With r²SCAN+rVV10, we obtain for a free-standing (110) film of 6 cation layers cut from tetragonal (P42/nmc) HfO2 (indexed on a 3.6 × 3.6 × 5.2 Å cell, with 2 × (O replaced by NH) on each face per 26 Å² cell) (remark: not checked against measurements; it may have no barrier to the lower form; only metastable) a mean surface M–(μ_2-NH) distance of 2.12 Å, an average q_Bader of surface NH bound to 2 cations of -1.19 e, a mean bond length of surface oxygen with 4 cation neighbours of 2.21 Å and a mean QTAIM charge of surface O with 4 nearest-neighbour cations of -1.34 e.
Calculations on SiH(NMe2)3 adsorbed on dried amorphous SiO2, with strained, exposed Si and 1.4 free OH per nm² (molecular adsorption, coverage 0.69 nm⁻²) with r²SCAN+rVV10 (remark: one small patch, and a learned potential made the glass; the surface is metastable, as it has a lower form; at best metastable, as a reacted form is lower in r2SCAN+rVV10) yield a Q_Bader(adsorbate), net of 0.10 e and a vacuum level shift upon adsorption of -1.28 eV.
Calculations on a Zn atom (bonded to 4 O at 1.91 to 2.12 Å) in a-InGaZnO4 at a low density of 5.53 g/cm³ (melt-quench model no. 3, without defects) with DFT (r2SCAN) (remark: such values missed their lab check; a learned potential made the glass) yield a ⁶⁷Zn NMR quadrupolar coupling parameter C_Q of 22.8 MHz and a ηQ of 0.45.
With r²SCAN on r²SCAN+rVV10 geometries, we obtain for 180° domain wall on (010) in ferroelectric orthorhombic Pca2_1 ZrO2 with N substituted for O at the wall (defect of charge -1 at the 4-coordinated O site (0.25, 0.25, 0.25) in paraelectric parent coordinates, one per 54 Å² of Pbca-like wall, tetragonal pattern inverted, polar layers unshifted, oxygen traversing the cation plane as the wall advances) (remark: not checked against measurements; uncorrected for its images' field, which can attract the wall) a domain-wall step barrier through the defect, easier direction of 0.701 eV, a harder-direction activation barrier for a domain-wall step across the defect of 0.704 eV, a ΔE_barrier for the DW to pass the defect, overall, easier direction of 0.762 eV and an overall migration barrier of the domain wall past the defect in the harder direction of 0.768 eV.
Calculations on the reaction In* + Hdmae(g) → In(dmae)* + H* (on O) (dmae = 2-dimethylaminoethoxide) at a top In atom (originally bonded to 5 O) on clean bixbyite In2O3(111) (surface unit cell of 1.78 nm²) with ωB97M-V//r²SCAN+rVV10 (remark: not checked against measurements) yield a ΔE_uptake of the ligand of -2.56 eV.
With B3LYP-D4/C-PCM, we obtain for the aqueous oxidation of the Ge-Si bond of Ge(SiH3)(OH)2-SiH3 (a cluster model of SiGe) by H2O2 with NH3 (3 further explicit waters, etchant at 1 mol/L, its parts already together, multistep oxidation) (remark: this method missed its lab check; ωB97M-V's barriers for Ge and SiGe are far above those from measured etch rates) a Gibbs free energy rise ΔG (25 °C, between the two barrier-defining points of ωB97M-V) of 49.2 kJ mol⁻¹.
With ωB97X-D3(BJ), we obtain for gaseous FeOCl2⁺ (sextet, rearranged, cation of: dichlorooxoiron) a vibrational zero-point energy of 0.138 eV.
Calculations on an O vacancy (charge 0; 5.8 Å into the amorphous Al2O3 from the interface; nearest its centre are Al at 1.4 Å, Al at 1.7 Å and O at 2.6 Å) in a stack of Al2O3 on cation-terminated In0.5Ga0.5As(001) with PBEsol on HSE06 geometries (remark: atoms' shifts narrowly missed their lab check; one small model of the interface; the alloy is an ordered stand-in) yield a defect-induced O 1s BE shift without final-state effects (one atom 2.8 Å from the defect center, 3rd highest signed value of the 3 site types there) of -0.14 eV, an initial-state O 1s core-electron binding energy shift (ΔCEBE) induced by the defect on one atom lying 2.8 Å from its centre, the 2nd of 3 classes at that radius from highest to lowest value of -0.01 eV, a defect-induced O 1s core-level binding energy shift (initial-state approximation, single atom at 2.8 Å from the defect centre, highest-valued of 3 groups there) of 0.06 eV, an initial-state O 1s binding energy shift due to the defect, for a single atom 2.9 Å from the defect centre of 0.13 eV, an initial-state O 1s binding energy shift due to the defect, for a single atom 3.1 Å from the defect centre of 0.00 eV and an initial-state Al 2p binding energy shift due to the defect, for a single atom 3.1 Å from the defect centre of 0.05 eV.
Calculations on gaseous BF3(NH3)⁺ (doublet, in loosely held pieces, cation of: amminetrifluoroboron) with ωB97X-D3(BJ) yield a vibrational zero-point energy of 1.274 eV, a lowest vibrational frequency in the harmonic approximation of 39 cm⁻¹ and a maximum harmonic vibrational wavenumber of 3560 cm⁻¹.
Calculations on Se on the As site in GaAs (gallium arsenide) (charge state +1) with hybrid DFT (HSE06) yield an onsite force constant Φii of the selenium atom along any direction of 7.7 eV/Å².
With r²SCAN+rVV10, we obtain for charge-compensated Er-doped tetragonal ZrO2 (P42/nmc) with Er on 6.25% of cation sites and vacancies on 1.56% of O sites (εxx = εyy = -2% referred to the polar phase's (111) plane, this phase's own lowest-energy orientation, one SQS realization, Zr30Er2O63) a volume per cation of 33.47 Å3 and a mean of the two in-plane normal stresses (positive in tension) of -3.2 GPa.
With transition-state theory on r²SCAN+rVV10, we obtain for MoOCl4 adsorbed on a full inhibitor layer of acetylacetone (enol) (bound by Hacac → C5H7O2* + ½ H2; 3.4 per nm²) on bare TiN(100) (1.78 nm² cell) (remark: not checked against measurements; each molecule is taken to wait as the bound ion; its electronic state is in doubt; the adsorbed precursor is ionized, so this holds only at about one per cell; with estimated vibrations) a molecular desorption activation energy from the local Arrhenius slope at 400 °C of 2.59 eV, a lg(A/s⁻¹) for desorption of the undissociated molecule, T = 400 °C of 16.6, a base-10 logarithm of the rate constant for desorption of the intact molecule in s⁻¹ at 250 °C of -8.4, a base-10 logarithm of the rate constant for desorption of the intact molecule in s⁻¹ at 400 °C of -2.8 and a base-10 logarithm of the rate constant for desorption of the intact molecule in s⁻¹ at 550 °C of 0.7.
Calculations on Mo_3 on clean α-Al2O3(0001) (no chemical reaction with the support) with rev-vdW-DF2 (remark: the same calculation in r2SCAN+rVV10 missed its lab check; the flat form isn't level) yield an energy of the heaped or upright form less the flat-lying form of 0.20 eV.
Calculations on boron-doped Al0.67Sc0.33N, hexagonal BN-like polymorph with planarity enforced, 8.33% cation-site doping (on a wurtzite-phase (0001) template at +2% epitaxial strain, single quasirandom Al28Sc16B4N48 supercell) with DFT (LDA) (remark: not checked against measurements) yield a cell length a of 3.294 Å and a unit-cell dimension along the c axis of 4.406 Å.
With r²SCAN on HSE06 geometries, we obtain for N on the O site in ZrSiO4 (zirconium silicate) (space group I4_1/amd) (charge 0, spin 1/2, about Cs symmetry, nucleus: O with 1 Si at 1.63 Å and 2 Zr at 2.13 to 2.29 Å, 2.83 Å from the atom with the most spin, mean of 2 alike) (remark: the sign means little, as η is near 1) a ¹⁷O quadrupole coupling constant of -2.45 MHz.
With r²SCAN+rVV10, we obtain for one Al atom on free-standing pristine monolayer InSe (where it lands) (remark: this method missed its lab check) an atom–sheet distance, measured from the sheet's mid-plane of 4.34 Å.